Relaxed structures from a DFT study of the etch step *TaCl2 + *Cl → TaCl3(g) (the Ta is an adatom, and takes Cl from the terrace) on Ta(110) with 0.8 Cl per nm² on its terrace

They can include metastable forms and reference structures, such as a clean host or a free molecule. Learned potentials proposed many of the starting structures, and made any amorphous part.

A slab (3 Cl and 65 Ta atoms), relaxed in r2SCAN+rVV10 with the first 32 atoms held:
68
Lattice="11.4097 0 0 -3.8032 10.7572 0 0 0 22.5" pbc="T T F"
Ta 0.951 1.345 6
Ta 3.803 1.345 6
Ta 6.656 1.345 6
Ta 9.508 1.345 6
Ta 0 4.034 6
Ta 2.852 4.034 6
Ta 5.705 4.034 6
Ta 8.557 4.034 6
Ta -0.951 6.723 6
Ta 1.902 6.723 6
Ta 4.754 6.723 6
Ta 7.606 6.723 6
Ta -1.902 9.412 6
Ta 0.951 9.412 6
Ta 3.803 9.412 6
Ta 6.656 9.412 6
Ta 0 0 8.329
Ta 2.852 0 8.329
Ta 5.705 0 8.329
Ta 8.557 0 8.329
Ta -0.951 2.689 8.329
Ta 1.902 2.689 8.329
Ta 4.754 2.689 8.329
Ta 7.606 2.689 8.329
Ta -1.902 5.379 8.329
Ta 0.951 5.379 8.329
Ta 3.803 5.379 8.329
Ta 6.656 5.379 8.329
Ta -2.852 8.068 8.329
Ta 0 8.068 8.329
Ta 2.852 8.068 8.329
Ta 5.705 8.068 8.329
Ta 6.665 1.329 10.646
Ta 9.518 1.33 10.643
Ta -0.015 4.012 10.62
Ta 2.835 3.999 10.616
Ta -0.972 6.73 10.645
Ta 1.906 6.741 10.631
Ta 7.61 6.721 10.643
Ta 4.792 6.781 10.573
Ta -1.9 9.414 10.645
Ta 6.647 9.408 10.634
Ta 0.947 1.346 10.659
Ta 3.819 1.349 10.684
Ta 5.726 4.014 10.708
Ta 8.566 4.02 10.658
Ta 0.94 9.417 10.659
Ta 3.788 9.418 10.675
Ta 3.892 5.502 12.677
Ta 0.881 5.353 12.84
Ta 2.848 0.006 12.872
Ta 7.692 2.582 12.91
Ta -0.905 2.665 12.893
Ta 9.464 5.398 12.878
Ta -0.041 8.093 12.897
Ta 5.698 8.063 12.911
Ta 8.53 8.081 12.889
Ta 1.929 10.733 12.864
Ta 4.795 10.719 12.904
Ta 7.609 10.738 12.892
Ta 1.893 2.746 13.002
Ta 6.743 5.395 12.986
Ta 4.736 2.675 13.079
Ta 2.83 8.025 13.135
Cl 6.414 3.653 14.821
Ta 2.613 5.296 14.876
Cl 3.038 2.935 15.332
Cl 2.576 7.565 15.664

A slab (3 Cl and 65 Ta atoms), relaxed in r2SCAN+rVV10 with the first 32 atoms held:
68
Lattice="11.4097 0 0 -3.8032 10.7572 0 0 0 22.5" pbc="T T F"
Ta 0.951 1.345 6
Ta 3.803 1.345 6
Ta 6.656 1.345 6
Ta 9.508 1.345 6
Ta 0 4.034 6
Ta 2.852 4.034 6
Ta 5.705 4.034 6
Ta 8.557 4.034 6
Ta -0.951 6.723 6
Ta 1.902 6.723 6
Ta 4.754 6.723 6
Ta 7.606 6.723 6
Ta -1.902 9.412 6
Ta 0.951 9.412 6
Ta 3.803 9.412 6
Ta 6.656 9.412 6
Ta 0 0 8.329
Ta 2.852 0 8.329
Ta 5.705 0 8.329
Ta 8.557 0 8.329
Ta -0.951 2.689 8.329
Ta 1.902 2.689 8.329
Ta 4.754 2.689 8.329
Ta 7.606 2.689 8.329
Ta -1.902 5.379 8.329
Ta 0.951 5.379 8.329
Ta 3.803 5.379 8.329
Ta 6.656 5.379 8.329
Ta -2.852 8.068 8.329
Ta 0 8.068 8.329
Ta 2.852 8.068 8.329
Ta 5.705 8.068 8.329
Ta 3.792 1.327 10.634
Ta 9.522 1.349 10.641
Ta -0.035 3.971 10.565
Ta -0.977 6.746 10.635
Ta 7.607 6.747 10.628
Ta 1.927 6.77 10.596
Ta 6.656 9.427 10.636
Ta 0.963 1.34 10.661
Ta 6.65 1.351 10.655
Ta 2.857 4.025 10.664
Ta 5.716 4.033 10.687
Ta 8.548 4.043 10.662
Ta 4.76 6.729 10.653
Ta -1.905 9.421 10.657
Ta 0.927 9.412 10.689
Ta 3.805 9.405 10.675
Ta 0.844 5.308 12.631
Ta -0.007 0.041 12.891
Ta 2.829 0.023 12.891
Ta 5.718 0.016 12.873
Ta 8.591 0.019 12.9
Ta 4.717 2.586 12.904
Ta -0.939 2.681 12.912
Ta 7.653 2.656 12.894
Ta 9.448 5.44 12.908
Ta 6.75 5.453 12.933
Ta 5.668 8.088 12.874
Ta 8.53 8.104 12.9
Ta 3.808 5.436 12.96
Ta -0.067 8.034 13.022
Ta 2.858 8.002 12.98
Ta 1.88 2.735 13.152
Cl 5.499 4.161 14.711
Ta 1.835 5.664 14.873
Cl 1.492 8.069 15.211
Cl 1.996 3.395 15.678

A slab (3 Cl and 65 Ta atoms), relaxed in r2SCAN+rVV10 with the first 32 atoms held:
68
Lattice="11.4097 0 0 -3.8032 10.7572 0 0 0 22.5" pbc="T T F"
Ta 0.951 1.345 6
Ta 3.803 1.345 6
Ta 6.656 1.345 6
Ta 9.508 1.345 6
Ta 0 4.034 6
Ta 2.852 4.034 6
Ta 5.705 4.034 6
Ta 8.557 4.034 6
Ta -0.951 6.723 6
Ta 1.902 6.723 6
Ta 4.754 6.723 6
Ta 7.606 6.723 6
Ta -1.902 9.412 6
Ta 0.951 9.412 6
Ta 3.803 9.412 6
Ta 6.656 9.412 6
Ta 0 0 8.329
Ta 2.852 0 8.329
Ta 5.705 0 8.329
Ta 8.557 0 8.329
Ta -0.951 2.689 8.329
Ta 1.902 2.689 8.329
Ta 4.754 2.689 8.329
Ta 7.606 2.689 8.329
Ta -1.902 5.379 8.329
Ta 0.951 5.379 8.329
Ta 3.803 5.379 8.329
Ta 6.656 5.379 8.329
Ta -2.852 8.068 8.329
Ta 0 8.068 8.329
Ta 2.852 8.068 8.329
Ta 5.705 8.068 8.329
Ta 6.658 1.334 10.645
Ta -0.017 4.018 10.631
Ta 2.831 3.993 10.588
Ta 5.728 4.004 10.618
Ta 1.897 6.74 10.644
Ta 4.786 6.79 10.571
Ta -1.889 9.423 10.628
Ta 3.831 1.342 10.706
Ta 9.506 1.334 10.656
Ta 0.952 1.355 10.65
Ta 8.564 4.027 10.656
Ta -0.971 6.725 10.661
Ta 7.61 6.715 10.7
Ta 0.947 9.415 10.66
Ta 3.78 9.422 10.678
Ta 6.638 9.408 10.651
Ta 3.895 5.477 12.635
Ta 5.721 0 12.879
Ta 11.378 0.025 12.862
Ta 7.629 2.636 12.899
Ta -0.918 2.705 12.902
Ta 0.914 5.326 12.877
Ta 9.477 5.37 12.896
Ta -0.017 8.074 12.886
Ta 5.652 8.084 12.948
Ta -2.797 8.168 12.944
Ta -0.969 10.703 12.889
Ta 4.747 10.709 12.912
Ta 1.879 2.751 12.966
Ta 4.819 2.761 13.024
Ta 6.687 5.242 12.966
Ta 2.867 8.04 13.165
Cl 7.253 6.971 14.748
Ta 2.797 5.163 14.854
Cl 3.212 2.763 15.208
Cl 2.714 7.431 15.678

A molecule (3 Cl and 1 Ta atoms), relaxed in r2SCAN+rVV10:
4
pbc="F F F"
Ta 0.049 -0.032 -0.001
Cl 1.981 -1.166 -0.018
Cl -0.056 2.218 0.008
Cl -1.974 -1.02 0.012

A slab (3 Cl and 65 Ta atoms), relaxed in r2SCAN+rVV10 with the first 32 atoms held:
68
Lattice="11.4097 0 0 -3.8032 10.7572 0 0 0 22.5" pbc="T T F"
Ta 0.951 1.345 6
Ta 3.803 1.345 6
Ta 6.656 1.345 6
Ta 9.508 1.345 6
Ta 0 4.034 6
Ta 2.852 4.034 6
Ta 5.705 4.034 6
Ta 8.557 4.034 6
Ta -0.951 6.723 6
Ta 1.902 6.723 6
Ta 4.754 6.723 6
Ta 7.606 6.723 6
Ta -1.902 9.412 6
Ta 0.951 9.412 6
Ta 3.803 9.412 6
Ta 6.656 9.412 6
Ta 0 0 8.329
Ta 2.852 0 8.329
Ta 5.705 0 8.329
Ta 8.557 0 8.329
Ta -0.951 2.689 8.329
Ta 1.902 2.689 8.329
Ta 4.754 2.689 8.329
Ta 7.606 2.689 8.329
Ta -1.902 5.379 8.329
Ta 0.951 5.379 8.329
Ta 3.803 5.379 8.329
Ta 6.656 5.379 8.329
Ta -2.852 8.068 8.329
Ta 0 8.068 8.329
Ta 2.852 8.068 8.329
Ta 5.705 8.068 8.329
Ta 0.953 1.345 10.637
Ta 3.815 1.341 10.641
Ta 9.511 1.342 10.623
Ta 6.663 1.356 10.633
Ta 2.866 4.021 10.643
Ta 8.55 4.023 10.633
Ta 1.912 6.716 10.619
Ta 4.771 6.715 10.643
Ta 7.614 6.714 10.641
Ta 6.656 9.411 10.637
Ta 0.008 4.021 10.651
Ta 5.711 4.03 10.662
Ta -0.957 6.73 10.68
Ta -1.902 9.413 10.656
Ta 0.942 9.416 10.68
Ta 3.818 9.409 10.651
Ta 5.701 0.05 12.906
Ta 11.383 0.019 12.886
Ta 2.786 0.055 12.886
Ta -0.931 2.648 12.882
Ta 4.816 2.605 12.901
Ta 1.929 2.691 12.888
Ta 7.638 2.668 12.89
Ta 0.983 5.3 12.881
Ta 6.756 5.348 12.9
Ta 9.46 5.365 12.906
Ta 5.713 8.042 12.888
Ta 2.938 8.064 12.881
Ta 8.484 8.112 12.886
Ta 4.8 10.752 12.882
Ta 3.872 5.329 13.036
Ta -0.089 8.131 12.986
Cl -0.426 6.369 14.889
Ta 2.16 6.541 14.926
Cl 1.46 9.035 14.889
Cl 3.98 5.261 15.679

A slab (3 Cl and 65 Ta atoms), relaxed in r2SCAN+rVV10 with the first 32 atoms held:
68
Lattice="11.4097 0 0 -3.8032 10.7572 0 0 0 22.5" pbc="T T F"
Ta 0.951 1.345 6
Ta 3.803 1.345 6
Ta 6.656 1.345 6
Ta 9.508 1.345 6
Ta 0 4.034 6
Ta 2.852 4.034 6
Ta 5.705 4.034 6
Ta 8.557 4.034 6
Ta -0.951 6.723 6
Ta 1.902 6.723 6
Ta 4.754 6.723 6
Ta 7.606 6.723 6
Ta -1.902 9.412 6
Ta 0.951 9.412 6
Ta 3.803 9.412 6
Ta 6.656 9.412 6
Ta 0 0 8.329
Ta 2.852 0 8.329
Ta 5.705 0 8.329
Ta 8.557 0 8.329
Ta -0.951 2.689 8.329
Ta 1.902 2.689 8.329
Ta 4.754 2.689 8.329
Ta 7.606 2.689 8.329
Ta -1.902 5.379 8.329
Ta 0.951 5.379 8.329
Ta 3.803 5.379 8.329
Ta 6.656 5.379 8.329
Ta -2.852 8.068 8.329
Ta 0 8.068 8.329
Ta 2.852 8.068 8.329
Ta 5.705 8.068 8.329
Ta 9.514 1.347 10.646
Ta 2.804 3.947 10.572
Ta 1.864 6.747 10.624
Ta 7.614 6.737 10.628
Ta 4.789 6.777 10.584
Ta -1.908 9.423 10.65
Ta 3.818 1.338 10.671
Ta 6.671 1.331 10.662
Ta 0.959 1.356 10.652
Ta -0.012 4.042 10.653
Ta 5.709 4.013 10.671
Ta 8.57 4.031 10.666
Ta -0.966 6.731 10.65
Ta 0.944 9.425 10.661
Ta 3.785 9.414 10.689
Ta 6.657 9.412 10.673
Ta 3.681 5.355 12.57
Ta 0.035 0.009 12.904
Ta 2.848 0.027 12.882
Ta 5.717 0.002 12.891
Ta 8.598 0.005 12.878
Ta 7.661 2.624 12.91
Ta -0.918 2.659 12.898
Ta -1.841 5.361 12.886
Ta 6.669 5.436 12.949
Ta 0.872 5.456 12.9
Ta 8.495 8.046 12.889
Ta -0.044 8.111 12.899
Ta 1.907 2.696 13.025
Ta 2.773 8.033 13.019
Ta 5.692 7.999 12.985
Ta 4.738 2.662 13.069
Ta 4.523 5.605 14.847
Cl 6.384 3.779 14.926
Cl 3.298 3.265 15.225
Cl 4.274 7.967 15.252

A slab (3 Cl and 65 Ta atoms), relaxed in r2SCAN+rVV10 with the first 32 atoms held:
68
Lattice="11.4097 0 0 -3.8032 10.7572 0 0 0 22.5" pbc="T T F"
Ta 0.951 1.345 6
Ta 3.803 1.345 6
Ta 6.656 1.345 6
Ta 9.508 1.345 6
Ta 0 4.034 6
Ta 2.852 4.034 6
Ta 5.705 4.034 6
Ta 8.557 4.034 6
Ta -0.951 6.723 6
Ta 1.902 6.723 6
Ta 4.754 6.723 6
Ta 7.606 6.723 6
Ta -1.902 9.412 6
Ta 0.951 9.412 6
Ta 3.803 9.412 6
Ta 6.656 9.412 6
Ta 0 0 8.329
Ta 2.852 0 8.329
Ta 5.705 0 8.329
Ta 8.557 0 8.329
Ta -0.951 2.689 8.329
Ta 1.902 2.689 8.329
Ta 4.754 2.689 8.329
Ta 7.606 2.689 8.329
Ta -1.902 5.379 8.329
Ta 0.951 5.379 8.329
Ta 3.803 5.379 8.329
Ta 6.656 5.379 8.329
Ta -2.852 8.068 8.329
Ta 0 8.068 8.329
Ta 2.852 8.068 8.329
Ta 5.705 8.068 8.329
Ta 0.944 1.335 10.633
Ta 3.791 1.348 10.642
Ta 6.654 1.345 10.638
Ta 9.504 1.347 10.624
Ta 8.557 4.035 10.638
Ta -0.967 6.731 10.642
Ta 1.891 6.731 10.619
Ta 7.599 6.733 10.641
Ta 0.938 9.426 10.642
Ta 6.663 9.423 10.634
Ta -0.015 4.037 10.651
Ta 2.861 4.031 10.68
Ta 5.705 4.034 10.655
Ta 4.76 6.716 10.68
Ta -1.909 9.418 10.661
Ta 3.796 9.426 10.651
Ta 5.677 0 12.888
Ta 8.536 0.042 12.882
Ta 11.378 0.023 12.889
Ta 2.788 0.084 12.902
Ta 1.908 2.641 12.906
Ta 4.819 2.636 12.886
Ta 7.632 2.671 12.888
Ta 10.412 2.695 12.882
Ta 6.728 5.336 12.886
Ta -1.91 5.405 12.888
Ta 0.864 5.383 12.88
Ta 2.819 8.148 12.88
Ta 5.752 8.078 12.906
Ta 8.456 8.1 12.902
Ta 3.892 5.316 12.988
Ta -0.069 8.117 13.031
Cl 2.339 4.414 14.89
Ta 1.639 6.909 14.925
Cl 4.222 7.081 14.89
Cl -0.181 8.193 15.673
